Computed values

LDA predicts that cubic perovskite AlLaO3 (-3% uniaxial strain parallel to [111]) has a calculated energy gap of 3.32 eV. As measured, unstrained AlLaO3 (perovskite) has a band gap of 5.6 eV (d-state bandgap).
r²SCAN gives the zirconium titanium palladium silicide Zr2TiPdSi4 (Pm, no. 6) ((010)-plane biaxial strain: +2.4%, cell clamped out of plane) a mean density of states in a window of roughly ±0.2 eV centred on EF of 0.515 states/eV per atom, a ΔE vs. the undeformed cell of 13.78 meV per atom and a half-trace of the in-plane stress tensor (compression negative) of 5.198 GPa.
GGA-PBEsol predicts that Al2AsSb (P-4m2, no. 115) has a lowest zone-center optical phonon frequency (negative if imaginary) of 74.01 cm-1.
r²SCAN predicts that FePtNi2 intermetallic (F-43m, no. 216) (remark: doubtful: a missing or small moment may come from starting with too little spin, or none) has a mean density of states in a window of roughly ±0.2 eV centred on EF of 2.225 states/eV per atom and an average band velocity magnitude at EF of 1.691 10⁵ m/s.
rev-vdW-DF2 predicts that C (R-3m) (+2% biaxial strain in the (0001) plane) has a ΔE vs. the undeformed cell of 25.17 meV per atom and a half-trace of the in-plane stress tensor (compression negative) of 22.02 GPa.
revPBE+D3(BJ) gives the lithium germanide Li3Ge (Fm-3m, no. 225) a mean density of states in a window of roughly ±0.2 eV centred on EF of 0.296 states/eV per atom, an average band velocity magnitude at EF of 8.114 10⁵ m/s, a polycrystalline shear modulus in the Voigt-Reuss-Hill approximation of 31.69 GPa, a VRH-averaged elastic modulus E of 75.69 GPa, a C11 of 58.82 GPa and a C12 of 32.49 GPa.
GGA-PBEsol predicts that rock-salt ClCs (Fm-3m, no. 225) has an average ε∞ of 2.510, a zero-frequency electronic refractive index (directional average) of 1.584 and a birefringence Δn (ne − no) of 0.000. Experiment gives it a refractive index of 1.534 (rock-salt, at 589 nm, high-temperature phase). Experiment gives ClCs (Pm-3m) an electronic permittivity of 2.6 (table mostly at 300 K).
GW (G0W0 from PBE) predicts that CsMgF3 (Pm-3m) (+2.4% biaxial strain in the (001) plane) has a calculated lowest direct bandgap of 10.26 eV.